Sn4As3P (Pm-3m) was studied in DFT-PBE, where its theoretical density equals 6.356 g/cm3, its mean NN distance equals 2.879 Å, its lattice parameter along the a axis equals 5.758 Å, its average distance from P to its 6 nearest neighbors equals 2.879 Å and its average distance from As to its 6 nearest neighbors equals 2.879 Å.
A (11-20) slab of GeSi5 (P3m1, trigonal) (H-capped slab of thickness 7.8 Å) was studied in HSE06@PBE, where its calculated VBM–CBM gap equals 1.85 eV.
Within SCAN, zinc blende SnSi is found to have a mean atomic volume of 27.3 A^3/atom.
The point defect F_N (site 3 of 5) in TaNb4N5 (Amm2, orthorhombic) (20% F substitution) was studied in SCAN, where its N(E) within ~0.4 eV of E_F equals 0.278 states/eV per atom.
HfSi2 (C2/c) was studied in DFT-r2SCAN, where its N(E) within ~0.4 eV of E_F equals 0.225 states/eV per atom.
Within DFT-PBEsol, a (001) slab of iron orthotantalate (FeTaO4) (P21/c, monoclinic) (film thickness 7.6 Å) (remark: not the ground state) is found to have a net magnetic moment μ of 0.61 μB/atom.
Within DFT (LDA), a nanosheet of In2SeS (P63mc, hexagonal) (2-layer) (remark: doubtful) is found to have a valence band maximum below the vacuum level of 6.37 eV.
A neutral P-on-In antisite in InGaPSb (P3m1) (under -2.4% of biaxial strain in the (0001) plane (on the ordered crystal's own axes), 36-atom cell, from the pure elements) was studied in DFT-r2SCAN (remark: doubtful: it includes the strain energy of another functional's geometry), where its formation enthalpy equals 2.52 eV.
ScInGa2O6 (R3, rhombohedral) was studied in SevenNet-0 (machine-learned potential), where its θ_D from elastic constants equals 487.8 K.
Zn3Al2N4 (C2/c, monoclinic) was studied in HSE06@PBE, where its calculated VBM–CBM gap equals 2.46 eV.
Within DFT-PBEsol, a neutral Ge vacancy (site 2 of 2) in Ge2SiN4 (Cc) (28-atom cell) is found to have a total magnetic moment per cell of 4 Bohr magnetons and a maximum spin magnetic moment on a single atom of 0.471 Bohr magnetons.
The (10-10) surface of Hf2ZrC3 (P-3m1) (8.5 Å film) was studied in r2SCAN+rVV10 (remark: doubtful: it includes the strain energy of another functional's geometry), where its surface energy per unit area equals 4.53 J m⁻².
Within DFT-PBE, a (110) slab of TaNbC2 (P4/mmm, tetragonal) (film thickness 8.9 Å) (remark: doubtful) is found to have a N(E) within ~0.2 eV of E_F of 0.422 states/eV per atom.
Within PBE+D3(BJ), Bi2Sb2TeS5 (Cm) is found to have an E_form of -0.37 eV/atom.
Within DFT-PBEsol, a (010) slab of In2SbBi (P21/m, monoclinic) (film thickness 4.8 Å) is found to have a mean NN distance of 3.111 Å, a film thickness measured between the outermost atomic centers of 2.882 Å and a shortest nearest-neighbor distance of 3.019 Å.
Within DFT-PBE, Cd2Hg2ZnTe5 (R3m, rhombohedral) is found to have a mean atomic volume of 35.3 A^3/atom.
Pb4CdSTe4 (R3m, rhombohedral) was studied in DFT-r2SCAN, where its hole effective mass (harmonic mean over directions) equals 0.252 m0.
A (010) slab of GaAlNP (Cm, monoclinic) (film thickness 5.2 Å) was studied in DFT-PBEsol, where its valence band maximum below the vacuum level equals 5.23 eV.
Within DFT-PBEsol, the (001) surface of orthorhombic-I HfO2 (Pbca) (15.1 Å film) is found to have a calculated VBM–CBM gap of 3.36 eV. In experiments on bulk HfO2 (amorphous), the band gap is 5.7 eV (electron energy loss spectroscopy).
The neutral point defect V_Al (site 1 of 3) in In2GaAl3N6 (Cm, monoclinic) (relative to the pure elements, supercell of 36 atoms) was studied in DFT-PBEsol, where its formation enthalpy equals 9.43 eV.
CdAl2SO3 (R-3m, rhombohedral) was studied in DFT-r2SCAN, where its mean atomic volume equals 12.3 A^3/atom.
A (11-20) slab of h-tungstic oxide (P6/mmm, hexagonal) (film thickness 8.6 Å) was studied in HSEsol, where its valence band maximum below the vacuum level equals 7.89 eV.
Cs4BiNbCl12 (R-3m) was studied in DFT-PBE, where its theoretical density equals 3.114 g/cm3, its mean NN distance equals 2.772 Å, its lattice parameter along the a axis equals 7.766 Å, its unit-cell parameter c equals 38.55 Å and its mean nearest-neighbour (NN) separation for chlorine equals 2.558 Å.
Within DFT-r2SCAN, a thin film exposing the (110) face of CoCuAl2 (~10 Å thick, outermost Al replaced by In) is found to have a N(E) within ~0.2 eV of E_F of 0.491 states/eV per atom.
Within PBE+D3, a (10-10) slab of carborundum (SiC) (P63/mmc, hexagonal) (film thickness 7.4 Å) is found to have an electron work function of 6.02 eV. In experiments on SiC (hexagonal (listed as wurtzite), P63mc), the work function is 4.4 eV.
Within PBE+rVV10L, SnSi3C4 (P-43m) is found to have a hole effective mass (harmonic mean over directions) of 0.598 m0.
N substituting for C (site 4 of 4) in MoSi3C4 (P3m1) (1 in 16) was studied in DFT-PBEsol, where its lattice parameter along the a axis equals 3.070 Å, its unit-cell parameter c equals 10.63 Å, its average nearest-neighbor distance at the 4-coordinate dopant site equals 1.933 Å and its lattice volume change on a per-atom basis equals -0.633 %.
rutile VO2 (P42/mnm) was studied in DFT-PBE, where its N(E) within ~0.4 eV of E_F equals 0.494 states/eV per atom, its spin polarisation in the vicinity of the Fermi level equals 88.41 % and its maximum spin magnetic moment on a single atom equals 1.181 Bohr magnetons.
A (001) film of TaC (about 11 Å thick, with V for the outermost Ta) was studied in DFT-PBE, where its electron work function equals 4.28 eV.
ScIn2GaAl2N6 (Cm) was studied in PBEsol0, where its calculated VBM–CBM gap equals 3.43 eV.
Within HSE06@PBE, the neutral point defect V_Se in WMoS3Se (R3m, rhombohedral) (24 atoms per supercell) is found to have a calculated widest band gap in the vicinity of the Fermi level of 1.100 eV and a calculated E_gap (HOMO-LUMO) of 1.100 eV.
Within DFT-r2SCAN, a (010) slab of SnGe2SeTe2 (Cm, monoclinic) (film thickness 6.3 Å) is found to have a calculated VBM–CBM gap of 0.53 eV.